Calculated properties

When one In adatom at the triangular-microfaceted B step of the Hf(0001) surface is calculated with transition-state theory on r2SCAN+rVV10 with PBEsol's prefactor (remark: this method missed its lab check on barriers; the slab's magnetism may be an artefact), the rate constant k(25 °C) per path for descent of the step by hopping is 0.039 s⁻¹, the rate constant k(100 °C) per path for descent of the step by hopping is 21 s⁻¹, the rate constant k(250 °C) per path for descent of the step by hopping is 28000 s⁻¹ and the rate constant k(400 °C) per path for descent of the step by hopping is 1.5e+06 s⁻¹.
When the aqueous conversion of [Cr(C6H5O2)(H2O)4]²⁺ (octahedral, quartet, ligand bound by 1 phenolic O and 1 phenolic OH, protonated at coordinated phenolic O) to [Cr(C6H5O2)(H2O)5]²⁺ (octahedral, quartet, ligand bound by 1 phenolic O, protonated at phenolic O) (balanced by liquid water; ligand, in any protonation state: catecholate) is calculated with ωB97M-V/SMD//B3LYP-D4 with 12 explicit outer waters and a learned potential's vibrations (remark: not checked against measurements; unsure by about 10 kJ/mol), the ΔG°(25 °C) is 15.0 kJ mol⁻¹.
When CO on the fluorinated rutile GeO2(110) surface carrying 5.6 terminal and 5.6 bridging F atoms per nm² (coverage 0.93 per nm², intact) is calculated with r2SCAN+rVV10, the d_min(C_ads···F_surf), nonbonded is 2.97 angstrom and the maximum change in C–O bond length upon adsorption is -0.001 angstrom.
When a shorted capacitor of tetragonal (P4mm) BaTiO3 (001) between Pt(001) electrodes (17 cation planes thick, ending in TiO2, fcc Pt strained to fit the film, abrupt single-domain model, with Al in place of all the outermost cations at its top interface, polarized toward the top interface) is calculated with r2SCAN+rVV10 (remark: not checked against measurements; carriers spilled into the film in r2SCAN+rVV10, so barriers and fields reflect a pinned band edge, not the interface), the out-of-plane polarization ratio P_mid-film/P_bulk is 81 %.
When the band of the symmetric C-H stretch of CH3 bonded to N (one mode per cell) at the reacting site after the step SiMe3(NMe2) → SiMe3* + NMe2* on clean Al(111) surface (1.1 nm² cell) is calculated with PBEsol (remark: not checked against measurements; the product may have lower forms), the infrared band strength per cell for out-of-plane polarisation is 8.6 km/mol.
When the reactant complex of the gas-phase protolysis Ni(acac)2 + HN(CH3)2 → Ni(N(CH3)2)(acac) + Hacac (triplet; Hacac: acetylacetone (enol), acac: acetylacetonate) is calculated with ωB97X-D3(BJ) (ωB97X-V for some structures) (remark: a ground state's spin is unsure), the entropy relative to the separated reactants at 298 K and 1 bar is -183.1 J/(mol K).
We ran r2SCAN+rVV10 on perovskite BaTiO3 with 2 K for Ba and 2 Nb for Ti per 8 formula units (one quasi-random cell, stress-free, space group Cm, pseudocubic axes a ≤ b ≤ c) (remark: not checked against measurements; includes local shifts around the defects) and found that its avg. Ti polar shift ∥ a is 0.075 angstrom, its mean Ti polar displacement ⟨u_b⟩ is 0.075 angstrom and its average polar displacement of Ti along c is 0.153 angstrom.
We ran r2SCAN on F_O in amorphous In-Ga-Zn-O (In:Ga:Zn = 1:2:1) (at an O site originally bonded to Ga at 1.82 Å, Ga at 1.85 Å, Ga at 2.09 Å) (remark: a learned potential made the glass; not checked against measurements; one site in one model) and found that its Fermi level, counted upwards from the conduction band minimum, at which the ion takes two electrons and parts into a neutral O vacancy and a distant ion (charge +1) is 0.49 eV.
When the Ge–N complex (Ge_Al–N_i) in wurtzite AlN (P63mc, no. 186) (charge -1, spin 1/2, about Cs symmetry, nucleus: N with 3 Al at 1.83 to 1.91 Å and 1 Ge at 2.03 Å, 2.03 Å from the atom with the most spin) is calculated with HSE06 (remark: this charge is never the stable one), the p-orbital spin population in the atom's PAW sphere is 0.094 electrons.
We ran harmonic transition-state theory on RPBE//rev-vdW-DF2 on SiHCl3(ads) → SiHCl2(ads) + Cl(ads) on RhSi(011) (MnP structure, b < a < c), Si termination, Si precoverage 12.6 nm⁻² (1.58 nm² cell) (remark: the surface itself rearranges; the search may have missed a lower arrangement of the layer; the saddle is mainly another motion than the bond's breaking) and found that its 300 °C reverse rate constant per site at unit coverages, log10(k/s⁻¹) is -0.7.
We ran HSE06 on r2SCAN+rVV10 geometries on tetragonal (P42/nmc) ZrO2 with N on 3.12% and H on 3.12% of the anion sites (stress-free, Zr32O60N2H2 cell) (remark: the same calculation in r2SCAN+rVV10 missed its lab check) and found that its total energy relative to the ferroelectric orthorhombic phase (Pca21) is 26.3 meV per formula unit.
We ran r2SCAN on a Ga atom (bonded to 4 O; 3.96 Å from the defect) at an O vacancy (charge 0; the missing O was bonded to 2 Ga and 1 Zn; nearest metals Ga at 1.5 Å, Ga at 1.7 Å, Zn at 2.5 Å, Ga at 3.5 Å and Ga at 3.8 Å) in amorphous Ga-Zn-O with Ga:Zn = 1:1 (remark: such values missed their lab check; a learned potential made the glass) and found that its C_Q (e²qQ/h) of ⁷¹Ga is -16.9 MHz and its electric-field-gradient (EFG) asymmetry η is 0.81.